crystal & symmetry & system & theory & remark & result \\
\hline
Ba$_2$Bi$_2$Se$_5$ & P$\bar{3}$m1 & neutral Bi$_{\mathrm{Se}}$ (next to 6 Ba), cell size N$_{atoms}$ = 36 & TASK & - & total spin moment per cell 0.947 Bohr magnetons \\
La$_2$FeAlO$_6$ & I4/m & neutral V$_{\mathrm{Fe}}$, cell size N$_{atoms}$ = 40 & OFR2 & not the ground state & total spin moment per cell 6 Bohr magnetons; largest atomic spin magnetic moment 1.699 Bohr magnetons \\
LiAgCl$_2$ & P$\bar{4}$m2 & neutral Ag$_{\mathrm{i}}$, cell size N$_{atoms}$ = 32 & PBEsol & - & total spin moment per cell 0.926 Bohr magnetons; largest atomic spin magnetic moment 0.109 Bohr magnetons \\
Zr$_2$FePtSb$_2$ & I$\bar{4}$2d & Mn$_{\mathrm{Fe}}$, 1 out of 4 & BLYP & - & total spin moment per cell 1 Bohr magnetons; largest atomic spin magnetic moment 1.063 Bohr magnetons \\
alpha-cristobalite SiO$_2$ & - & Fe$_{\mathrm{Si}}$, x_Fe = 6.25% & PBEsol & - & total spin moment per cell 4 Bohr magnetons; largest atomic spin magnetic moment 2.881 Bohr magnetons \\
Cu$_2$ZnSiS$_2$Se$_2$ & C2 & I$_{\mathrm{S}}$, 1 out of 8 & LDA & doubtful & total spin moment per cell 0.000 Bohr magnetons; largest atomic spin magnetic moment 0.000 Bohr magnetons \\
AuCoF$_6$ & - & neutral V$_{\mathrm{Au}}$ in a sheet, cell size N$_{atoms}$ = 32 & r²SCAN & - & total spin moment per cell 11 Bohr magnetons; largest atomic spin magnetic moment 2.124 Bohr magnetons \\
α-Mg$_2$C$_3$ & - & Ni$_{\mathrm{Mg}}$, x_Ni = 12.5% & PBEsol+SOC & doubtful: the moment doesn't fit the electron count, so bands are partly filled on this k-mesh & total spin moment per cell 1.763 Bohr magnetons; largest atomic spin magnetic moment 0.998 Bohr magnetons; largest absolute orbital contribution to an atom's magnetic moment 0.147 Bohr magnetons \\
Cs$_2$PbTe$_2$ & C2/c & Ag$_{\mathrm{Pb}}$, 1 out of 6 & PBEsol & - & total spin moment per cell 0.979 Bohr magnetons; largest atomic spin magnetic moment 0.059 Bohr magnetons \\
scheelite-type SrMoO4 & I41/a & Cd substituting for Mo, 1 in 4 & r²SCAN & - & total spin moment per cell 4 Bohr magnetons; largest atomic spin magnetic moment 0.728 Bohr magnetons \\
RbAgO$_2$ & Pmmm & N$_{\mathrm{O}}$, 1 out of 16 & PBEsol & - & total spin moment per cell 1 Bohr magnetons; largest atomic spin magnetic moment 0.680 Bohr magnetons \\
WMn$_2$Si & P4/mmm & neutral V$_{\mathrm{W}}$, cell size N$_{atoms}$ = 32 & rev-vdW-DF2 & doubtful & total spin moment per cell 6.074 Bohr magnetons \\